Simulation summary

KYMnWO6 (space group P21) was studied in r²SCAN+U, where its modulus of elasticity in shear equals 56 GPa and its modulus of elasticity in tension equals 145 GPa.
Within r²SCAN+rVV10, monoclinic sodium cadmium sulfide (Na6Cd7S10) (space group Cm) is found to have a modulus of elasticity in shear of 15 GPa and a modulus of elasticity in tension of 41 GPa.